compound, symmetry, method, result
YbNi2P2, I4/mmm, DFT-r2SCAN, electric field gradient Vzz at Ni 1.19 ×10²¹ V/m²; nickel electric field gradient (EFG) asymmetry parameter 0.00; magnitude of e²qQ/h at the Ni site 4.67 MHz; highest nuclear quadrupole resonance frequency of nickel 2.33 MHz; electric field gradient Vzz at P 5.97 ×10²¹ V/m²; phosphorus electric field gradient (EFG) asymmetry parameter 0.00
CaFeAgP, "P4/nmm, tetragonal", DFT-r2SCAN, shear modulus of elasticity 23.7 GPa; elastic modulus (E) 63.3 GPa; Poisson's ratio ν 0.33; density ρ 5.12 g/cm3; bulk modulus B 60.2 GPa; A^U 4.8